Compound, Space group, System, Method, Remark, Result
Ag2Cu3F8, C2/m, "(110) surface, 5.1 Å film", r2SCAN+rVV10, -, net magnetization 0.2 μB per atom
Mo₂C (molybdenum hemicarbide), Pbcn, "Si on the C site (Si_C), sublattice concentration 1/8", TPSS, -, density of states within about 0.4 eV of the Fermi energy 0.606 states/eV per atom
Sc-Ti-Pd compound ScTiPd₂, P4/mmm, -, DFT (LDA), doubtful: it includes the strain energy of another functional's geometry, ΔHf -0.7 eV atom⁻¹
TaW4S8Se2, Cm, "sheet, 1 layer", r2SCAN+D3(BJ)-ATM, -, WF 5.7 eV
Ag-Al compound AgAl₇, Fm3̄m, "Sn on the Al site (Sn_Al) (next to 2 Ag and 10 Al), sublattice concentration 1/28", DFT-HSE06, -, density of states within about 0.4 eV of the Fermi energy 0.301 states/eV per atom
Nb-Au compound NbAu₂, P6/mmm, -, OFR2, -, density of states within about 0.4 eV of the Fermi energy 0.354 states/eV per atom
Mo-Ir compound MoIr₈, I4/mmm, "(100)-oriented surface, 12.2 Å thick", DFT-r2SCAN, -, WF 4.8 eV
In₂TeS₄(100) slab, I4/m, 10.9 Å thick, DFT-PBEsol, -, surface energy 0.3 J m⁻²
titanium germanide Ti₅Ge, Cmmm, "(010)-oriented surface, 6.4 Å thick", LDA+SOC, -, density of states within about 0.2 eV of the Fermi energy 1.942 states/eV per atom
barium aluminum indium oxide Ba₆AlIn₃O₁₂, Amm2, -, DFT-PBEsol, -, volume per atom 16 Å³ per atom
Au-Cu-Al compound Au₇CuAl₂, I4/mmm, -, vdW-DF-cx, -, density of states within about 0.4 eV of the Fermi energy 0.308 states/eV per atom
Pd-Ga-Sn compound PdGa₃Sn, P2₁/m, "(010)-oriented surface, 5.8 Å thick", DFT-r2SCAN, -, WF 4.5 eV
K3BiAs6Se12, P-3, "neutral K vacancy (12-fold site), 44-atom cell", DFT-r2SCAN, -, average outward displacement of the defect's nearest neighbors 0.020 Å; maximum atomic displacement in the host lattice 0.124 Å
Sc-Ni-Cu compound Sc₃NiCu₂, Cmmm, -, DFT-PBEsol, -, minimum optical phonon frequency ω_min at the Γ point (imaginary modes negative) 47.86 1/cm
cadmium zinc telluride CdZn₂Te₃, Imm2, "(010)-oriented surface, 6.6 Å thick", DFT-r2SCAN, -, CBM depth below vacuum 3.7 eV
Cs2PbCl2At2, I4/mmm, "(100) surface, 11.3 Å film", HSEsol, -, CBM depth below vacuum 2.5 eV
L12 Pd₃Fe(311) slab, -, 6.9 Å thick, MEAM (force field), -, surface energy 2.0 J m⁻²
Fe-Al compound FeAl₆, Cmcm, "As on the Al site (As_Al) (site 3 of 3), sublattice concentration 1/24", DFT-HSE06, -, density of states within about 0.4 eV of the Fermi energy 0.284 states/eV per atom
radium rhodium fluoride RaRhF₆, R3̄m, "(112̄0)-oriented surface, 11.4 Å thick", DFT-r2SCAN, -, CBM depth below vacuum 7.1 eV
InNb₄C₂Se, P6̄m2, -, DFT-HSE06, -, calculated Eg 0.0 eV
Mo2SeTe3, Cm, -, DFT-HSE06, -, conduction-band effective mass 0.55 m0
Ga₆In₂P₇As, R3m, "Cd on the Ga site (Cd_Ga) (site 6 of 6), sublattice concentration 1/18", DFT-HSE06, -, calculated largest gap near EF 1.607 eV; calculated energy separation between the highest filled and lowest empty states 0.000 eV
pseudolyonsite (copper(II) orthovanadate), -, "Si on the vanadium site (Si_V), sublattice concentration 1/4", SOGGA11, not the ground state; doubtful: it includes the strain energy of another functional's geometry, energy of substitution 0.9 eV
Ag₄SiSe₄(010) slab, Cm, 4.4 Å thick, r2SCAN+D3(BJ), -, calculated Eg 0.0 eV
BaPdNiO4, Imma, "La substituting for Ba, 1 in 4", r2SCAN+rVV10, "doubtful: the moment doesn't fit the electron count, so bands are partly filled on this k-mesh", net spin magnetic moment per cell 8.556 μB; highest spin moment of any atom 1.635 μB
indium gallium aluminum nitride In₆GaAlN₈, Cm, "neutral In vacancy defect (Vac_In) (site 2 of 6), relative to the pure elements, supercell of 32 atoms", SevenNet-l3i5 (machine-learned potential), -, defect formation enthalpy ΔHf 5.9 eV
potassium zinc oxide K₂Zn₃O₄, C2/c, "neutral O vacancy defect (Vac_O) (site 1 of 2), relative to the pure elements, supercell of 36 atoms", MACE-MPA-0 (machine-learned potential), -, defect formation enthalpy ΔHf 4.1 eV
phi-Al₁₀Mn₃, -, "Fe on the Mn site (Fe_Mn), sublattice concentration 1/6", PBEsol+DMFT, -, largest long-lived d-shell local moment in the paramagnetic state 1.080 μB; largest instantaneous d-shell magnetic moment 2.166 μB
Ba₄SbTe₂Br(100) slab, I4/mmm, 3.4 Å thick, DFT-r2SCAN, -, calculated minimum direct energy gap 1.288 eV
Hf2Ta3Nb2C7, R-3m, "Zr substituting for Ta (site 1 of 2), 16.7% Zr", MS1, -, density of states within about 0.4 eV of the Fermi energy 0.275 states/eV per atom
Ca₅S₄Se(100) slab, C2/m, 11.6 Å thick, DFT-r2SCAN, -, calculated minimum direct energy gap 1.371 eV
Ir-Rh compound Ir₂Rh, Immm, -, DFT-r2SCAN, -, volume per atom 14 Å³ per atom